First-principles data

GaLa$_3$ (space group Cmcm) by DFT (r2SCAN) -> largest atomic moment 0.23 μB, magnetisation 0.00 T, size of the spin polarisation at Fermi level 0.0 %, lead of parallel spins over the best other order -5 meV per magnetic atom
La2Hg2I (space group P63/mmc) by r2SCAN+rVV10 (remark: the magnetic order is undecided) -> largest atomic moment 0.10 μB, magnetisation 0.05 T, size of the spin polarisation at Fermi level 35 %, lead of parallel spins over the best other order 1 meV per magnetic atom
IrLi$_4$H$_3$ (space group P$\bar{3}$m1) by DFT (r2SCAN) -> largest atomic moment 0.09 μB, magnetisation 0.01 T, size of the spin polarisation at Fermi level 1 %, lead of parallel spins over the best other order 1.9 meV per magnetic atom
MnS$_2$ (space group Pnnm) by DFT (r2SCAN) -> largest atomic moment 4.24 μB, magnetisation 0.00 T, lead of parallel spins over the best other order -127 meV per magnetic atom; vs measured: MnS2 (pyrite, Pa-3): ordered moment 5 μB (for Mn)
CoYH$_3$ (space group Pm$\bar{3}$m) by DFT (r2SCAN) -> largest atomic moment 0.84 μB, magnetisation 0.00 T, size of the spin polarisation at Fermi level 0.0 %, lead of parallel spins over the best other order -70 meV per magnetic atom
Co$_2$FeGdB$_2$ (space group Cmmm) by DFT (r2SCAN) -> largest atomic moment 7.11 μB, magnetisation 0.92 T, size of the spin polarisation at Fermi level 54 %
ordered Sr$_{0.25}$Ca$_{0.75}$N (space group Cm) by DFT (r2SCAN) -> largest atomic moment 0.27 μB, magnetisation 0.00 T, lead of parallel spins over the best other order -72 meV per magnetic atom
NbTi$_2$ScB$_4$ (space group Pmm2) by DFT (r2SCAN) (remark: the magnetic order is undecided) -> largest atomic moment 0.49 μB, magnetisation 0.16 T, size of the spin polarisation at Fermi level 24 %, lead of parallel spins over the best other order 2 meV per magnetic atom
CrSI (space group P4$_2$/mmc) by r2SCAN+rVV10 -> largest atomic moment 2.84 μB, magnetisation 0.48 T, lead of parallel spins over the best other order 6.2 meV per magnetic atom
MnSrLi$_2$F$_6$ (space group R3) by r2SCAN+U -> largest atomic moment 4.26 μB, magnetisation 0.00 T, lead of parallel spins over the best other order -1 meV per magnetic atom
Mn$_4$ThAs$_4$ (space group P2/m) by DFT (r2SCAN) -> largest atomic moment 4.04 μB, magnetisation 0.00 T, lead of parallel spins over the best other order -264 meV per magnetic atom
hollandite-type IrO$_2$ by DFT (r2SCAN) -> largest atomic moment 0.27 μB, magnetisation 0.00 T, size of the spin polarisation at Fermi level 0.0 %, lead of parallel spins over the best other order -6 meV per magnetic atom
Ti2Os (space group P-3m1) by DFT (r2SCAN) -> largest atomic moment 1.16 μB, magnetisation 0.32 T, size of the spin polarisation at Fermi level 3 %, lead of parallel spins over the best other order 68.2 meV per magnetic atom
ScLaSi (space group I4/mmm) by r2SCAN+rVV10 -> largest atomic moment 0.25 μB, magnetisation 0.15 T, size of the spin polarisation at Fermi level 60 %, lead of parallel spins over the best other order 35 meV per magnetic atom
Al$_2$CoSc (space group Fm$\bar{3}$m) by DFT (r2SCAN) -> largest atomic moment 0.96 μB, magnetisation 0.00 T, size of the spin polarisation at Fermi level 0.0 %, lead of parallel spins over the best other order -26.8 meV per magnetic atom
Ti$_2$SeS$_2$ (space group P$\bar{1}$) by DFT (r2SCAN) -> largest atomic moment 0.49 μB, magnetisation 0.00 T, size of the spin polarisation at Fermi level 0.0 %, lead of parallel spins over the best other order -11 meV per magnetic atom